Calculated properties

Na₂MnF₆ (P3̄1m, No. 162) (spins alternating (11-20) planes) was studied in GW (G0W0@r2SCAN), where its calculated electronic band gap equals 7.16 eV.
Within r²SCAN, UCu2As2 (P-3m1) is found to have a calculated electronic band gap of 0.00 eV.
BaSrAl₄Se₄Te₄ (C222, No. 21) was studied in HSE12, where its calculated electronic band gap equals 3.16 eV.
Within HSE06+D3(BJ), ZrWMo₂S₈ (P6̄m2, No. 187) is found to have a calculated electronic band gap of 0.00 eV.
Within PBEsol, MnAl (Pm-3m) is found to have a calculated electronic band gap of 0.00 eV.
Within HISS, Mn₂Al₃Ga₃ (Cmm2, No. 35) is found to have a calculated electronic band gap of 0.00 eV.
Within v2-sregTM, Mn₅Ga₂Al (I4/mmm, No. 139) (remark: not the ground state) is found to have a calculated electronic band gap of 0.00 eV.
Within TASK, Cd₄ZnS₅ (I4̄m2, No. 119) is found to have a calculated electronic band gap of 2.79 eV.